Within HSE06 hybrid DFT, a neutral missing Ti atom in a sheet of HfTiSSe3 (36-atom cell) is found to have a calculated widest gap near the Fermi level of 1.156 eV and a calculated gap between filled and empty levels of 1.156 eV. Si substituting for In (site 3 of 3) in In3GaAl4As8 in Cm (1 in 6) was studied in HSE06 hybrid DFT (remark: doubtful), where its calculated widest gap near the Fermi level equals 0.976 eV, its net spin moment of the cell equals 0.000 μB and its largest spin moment on one atom equals 0.000 μB. Within DFT-LDA, Cl substituting for Se (next to 3 Ta) in a sheet of TaMoSe4 (1 in 24) is found to have a calculated widest gap near the Fermi level of 1.010 eV and a calculated gap between filled and empty levels of 0.000 eV. A neutral S-on-Se antisite (site 2 of 3) in Ge6SSe3Te2 in P3m1 (36-atom cell) was studied in HSE06 hybrid DFT, where its calculated widest gap near the Fermi level equals 0.704 eV and its calculated gap between filled and empty levels equals 0.704 eV. CdGeTeO6 in P312 was studied in DFT-LDA, where its calculated widest gap near the Fermi level equals 1.843 eV and its calculated gap between filled and empty levels equals 1.843 eV. B6P3AsSb2 in Cm was studied in MVS, where its calculated widest gap near the Fermi level equals 0.782 eV and its calculated gap between filled and empty levels equals 0.782 eV. Within DFT (PBEsol), Bi substituting for Sb in Y3Cu3Sb4 in I-43d (1 in 16) is found to have a calculated widest gap near the Fermi level of 0.295 eV and a calculated gap between filled and empty levels of 0.295 eV. Experimentally, undoped NiMoO4 (C2/m) has an optical gap of 2.81 eV (powder, UV-Vis diffuse reflectance). Within r²SCAN+rVV10, Sb substituting for Ni (site 2 of 2) in alpha-NiMoO4 (1 in 4) is found to have a calculated widest gap near the Fermi level of 1.220 eV and a calculated gap between filled and empty levels of 0.000 eV.